Simulation summary

1. clean Al(110) surface after addition of 6.7 F/nm², recoil ejection of AlF from the surface, kick along the outward normal to the group AlF as a whole with ligands that it shared with its neighbours, which has 7 Al-Al and 1 F-Al bonds to the surface and whose Al lies 3.85 Å below the highest atom, 0.90 nm² cell at 0 K: r2SCAN molecular dynamics (remark: not checked against measurements) estimated residual outward kinetic energy of AlF after escape, for a recoil energy of 4.446 eV 0.09 eV, estimated residual outward kinetic energy of AlF after escape, for a recoil energy of 4.627 eV 0.14 eV, estimated residual outward kinetic energy of AlF after escape, for a recoil energy of 5.121 eV 0.26 eV, estimated residual outward kinetic energy of AlF after escape, for a recoil energy of 5.684 eV 0.50 eV, estimated residual outward kinetic energy of AlF after escape, for a recoil energy of 6.139 eV 0.82 eV